Calculated properties

Zr in siliceous MER zeolite containing 2 Ge
functional: PBE-D4
magnitude of the H2O adsorption energy: 77.2 kJ mol⁻¹
magnitude of the CH3CN adsorption energy: 85.5 kJ mol⁻¹
density (calc.): 2.10 g/cm3
D_f: 2.1 angstrom